DFT results

BaCa2Te3 (space group P-3m1) by HSE06 => calculated minimum direct band gap 3.00 eV, calculated E_g^SOC 1.84 eV, calculated spin-orbit-corrected direct band-gap energy 2.76 eV
BaIrAgGe (space group P4/nmm) by r2SCAN => small-sphere absorption in water over the 400–700 nm range 22 μm²/μm³, small-sphere absorption in water over the 700–1350 nm range 7.1 μm²/μm³
Y3Au4Si2 (space group C2/m) by r2SCAN => ε′(633 nm) -5.2, imaginary part of the dielectric function at 633 nm 15
CaLaAu2 (space group P21/m) by r2SCAN => Im ε_inter at ħω = 0.5 eV 73, Im ε_inter at ħω = 0.75 eV 48, Im ε_inter at ħω = 1 eV 28, Im ε_inter at ħω = 1.25 eV 22, Im ε_inter at ħω = 1.5 eV 18, Im ε_inter at ħω = 2 eV 10
Zr2Rh3Cu4 (space group C2/m) by r2SCAN => calculated E_g 0.00 eV
ZrTaNb (space group I4mm) by r2SCAN => occupation n_4d per Zr atom 3.1, occupied Zr 4d band centre relative to E_F -1.50 eV, occupation n_5d per Ta atom 4.0, occupied Ta 5d band centre relative to E_F -1.55 eV, occupation n_4d per Nb atom 4.4, occupied Nb 4d band centre relative to E_F -1.57 eV
Nb3Se2S4 (space group P3m1) by r2SCAN+rVV10 => ρ 4.90 g/cm^3
VMnNi2 (space group I4/mmm) by r2SCAN => net magnetization 0.00 μ_B/atom
Ni12Al3Sn (space group P4/mmm) by r2SCAN => volume 11.4 Å3/atom
ordered FeI2.5Br0.5 (space group P1) by r2SCAN+U+rVV10 => electron density-of-states effective mass 7.7 m0, N_C (300 K) 5.4e+20 per cm³, E(next same-spin CB) − E(lowest CB) 0.12 eV, hole effective mass m_p* 2.1 m0, hole DOS mass m_dh 3.1 m0, effective valence band density of states (300 K) 1.4e+20 per cm³
Na3La2PaSe6 (space group C2/m) by r2SCAN+rVV10 => DOS at E_F with SOC 0.52 per eV per atom
Sc2Ru5AlSi2 (space group P4/mbm) by r2SCAN => average Bader charge of Sc 1.63 e, average Bader charge of Ru -1.29 e, average Bader charge of Al 1.74 e, average Bader charge of Si 0.72 e
Ca3GeCl8 (space group R-3m) by r2SCAN+rVV10 => average Bader volume of Ca 13.2 Å³, average Bader volume of Ge 16.7 Å³, average Bader volume of Cl 32.8 Å³
Y5IrAg4 (space group P4/mmm) by r2SCAN => density of states at the Fermi energy 0.67 per eV per atom
SrCu2In4 (space group Pnma) by r2SCAN => volume 22.0 Å3/atom
CuAlHfS4 (space group Imma) by r2SCAN => calculated minimum direct band gap 0.37 eV, calculated E_g^SOC 0.37 eV